First-principles data

Formula, Space group, System, Method, Electron work function [eV]
Nb₂CO(112̄0) surface, P6̄m2, 9.0 Å thick, PBEsol, 4.06